Simulation summary

When TiCo2Ge (Pm-3m, cubic) is calculated with PET-OMat-S (machine-learned potential), the volume is 12.7 Å^3/atom.

We ran MS0 on ordered Sc3Hf0.5Zr0.5O (Cm, monoclinic) and found that its volume is 19.2 Å^3/atom.

We ran DFT-r2SCAN on In3Y4Fe2 (P2/m, monoclinic) and found that its density of states within about 0.2 eV of the Fermi energy is 0.619 states/eV per atom, its DOS spin polarization near EF is -22.47 %, its G_VRH is 32.62 GPa, its Hill Young's modulus EH is 83.30 GPa, its maximum local spin moment is 2.397 μB and its Hill-averaged Poisson ratio is 0.277.

When TiGaF6 (R-3, rhombohedral) is calculated with DFT-r2SCAN (remark: without LO-TO splitting), the highest Γ-point phonon frequency is 647 cm^-1.

When Mn5C3 (I4/mcm, tetragonal) (lattice fixed to that of Mn5B3) is calculated with DFT-r2SCAN, the computed electronic band gap is 0.00 eV.

When C7H6N4O (P-1, triclinic) is calculated with r²SCAN+rVV10, the ΔEf is 0.08 eV per atom.

When Sc2GeAt2 (R-3m, rhombohedral) (biaxially strained by -3% in the (0001) plane) is calculated with rev-vdW-DF2, the computed electronic band gap is 0.00 eV.

We ran DFT-r2SCAN on CrZn12 (Im-3, cubic) (lattice fixed to that of CrAl12) and found that its density of states within about 0.4 eV of the Fermi energy is 0.351 states/eV per atom, its DOS spin polarization near EF is 3.66 % and its maximum local spin moment is 3.553 μB.